First-principles data

Task: estimate the DFT (PBE) result for Ni$_{21}$Ti$_{2}$C$_{6}$ (Fm$\bar{3}$m).
Answer: net magnetic moment μ 0.0 Bohr magnetons per atom